Computed values

Compound; Case; Method; Remark; ΔEB(Zn 1s, initial state) with respect to the pristine-film Zn average [eV]; Change in the atom's initial-state Zn 1s binding energy on introducing the defect [eV]
indium zinc oxide (amorphous, 2 In per 1 Zn); "Zn atom (with a share of the trapped electrons; neighbours O at 1.96, 1.99 and 2.08 Å; nearest metal In at 2.82 Å; 4.08 Å from the defect) at interstitial H (charge -1; as a hydroxyl; nearest metals Zn at 2.5 Å, In at 2.5 Å, Zn at 2.5 Å, In at 2.9 Å and Zn at 3.1 Å)"; r²SCAN; "not checked against measurements; a learned potential made the glass; it may ionize in a larger cell; metals trap two of the electrons, and in HSE06 such forms are almost never as stable as charge +1; without the cell's charged background, about 0.2 eV higher per unit of positive charge; with the core hole its sign may differ"; 0.59; 0.77
amorphous Ga-Zn oxide (Ga:Zn = 1:5); "Zn atom (bonded to 4 O; 2.64 Å from the defect) at an O vacancy (charge +2; the missing O was bonded to 4 Zn; nearest metals Zn at 2.0 Å, Zn at 2.2 Å, Zn at 2.6 Å, Zn at 2.9 Å and Zn at 3.3 Å)"; r²SCAN; "not checked against measurements; a learned potential made the glass; without the cell's charged background, about 0.2 eV higher per unit of positive charge; with the core hole its sign may differ"; 0.18; 0.14
In-Ga-Zn oxide (amorphous, 1:3:6 metal atomic ratio); "Zn atom (neighbours O at 1.93, 2.01 and 2.09 Å; H at 1.63 Å; nearest metal In at 3.14 Å; 1.63 Å from the defect) at an O vacancy holding one H (charge -1; as H on metal; the missing O was bonded to 4 Zn; nearest metals Zn at 1.6 Å, Zn at 1.8 Å, Zn at 1.8 Å, Zn at 2.3 Å and Zn at 3.1 Å)"; r²SCAN; "not checked against measurements; a learned potential made the glass; metals trap two of the electrons, and in HSE06 such forms are almost never as stable as charge +1; without the cell's charged background, about 0.2 eV higher per unit of positive charge; with the core hole its sign may differ"; 0.26; -0.01
amorphous Ga-Zn oxide (Ga:Zn = 1:2); "Zn atom (bonded to 4 O; 2.99 Å from the defect) at an O vacancy holding two H (charge 0; as two H on metals; the missing O was bonded to 1 Ga and 3 Zn; nearest metals Ga at 1.8 Å, Zn at 2.1 Å, Zn at 2.2 Å, Zn at 3.1 Å and Zn at 3.2 Å)"; r²SCAN; "not checked against measurements; a learned potential made the glass; includes a lasting rearrangement of the glass; with the core hole its sign may differ"; -0.26; -0.19
In-Ga-Zn oxide (amorphous, 2:3:1 metal atomic ratio); "Zn atom (bonded to 5 O; 3.50 Å from the defect) at interstitial H (charge -1; as H on metal; nearest metals Ga at 1.6 Å, Ga at 2.3 Å, Ga at 2.5 Å, Ga at 2.7 Å and Ga at 3.0 Å)"; r²SCAN; "not checked against measurements; a learned potential made the glass; usually not the lowest form at this charge; without the cell's charged background, about 0.2 eV higher per unit of positive charge; with the core hole its sign may differ"; 0.10; -0.03
In-Ga-Zn oxide (amorphous, 2:1:3 metal atomic ratio); "Zn atom (bonded to 4 O; 2.83 Å from the defect) at an O vacancy (charge +2; the missing O was bonded to 3 In and 1 Zn; nearest metals In at 2.3 Å, In at 2.3 Å, In at 2.4 Å, Zn at 2.8 Å and Zn at 3.3 Å)"; r²SCAN; "not checked against measurements; a learned potential made the glass; without the cell's charged background, about 0.2 eV higher per unit of positive charge; with the core hole its sign may differ"; 0.25; 0.27
amorphous Ga-Zn oxide (Ga:Zn = 1:1); "Zn atom (bonded to 4 O; 3.85 Å from the defect) at interstitial H (charge +1; as a hydroxyl; nearest metals Ga at 2.4 Å, Zn at 2.5 Å, Ga at 2.6 Å, Zn at 3.1 Å and Zn at 3.1 Å)"; r²SCAN; "not checked against measurements; a learned potential made the glass; includes a lasting rearrangement of the glass; without the cell's charged background, about 0.2 eV higher per unit of positive charge; with the core hole its sign may differ"; 0.97; -0.09
In-Ga-Zn oxide (amorphous, 5:1:6 metal atomic ratio); "Zn atom (bonded to 4 O; 2.90 Å from the defect) (the higher in shift of 2 such) at interstitial H (charge -1; as H on metal; nearest metals Zn at 1.7 Å, Zn at 1.8 Å, Zn at 2.9 Å, Zn at 2.9 Å and In at 3.1 Å)"; r²SCAN; "not checked against measurements; a learned potential made the glass; usually not the lowest form at this charge; without the cell's charged background, about 0.2 eV higher per unit of positive charge; with the core hole its sign may differ"; 0.35; -0.02